Simulation summary

Crystal, Symmetry, Method, Density of states within about 0.4 eV of the Fermi level [states/eV per atom]
Zr8Al2C3N3, P-3m1, r2SCAN+SOC, 0.266
Hf3Zr3Co4Si6, Amm2, HSE12, 0.425